## IrSn4 (P4/nbm)
rev-vdW-DF2 results
reflectance at 589 nm: 61.76 %
refractive index at 589 nm: 3.484
k at 589 nm: 4.041
refractive index at 193 nm: 0.790
k at 193 nm: 2.375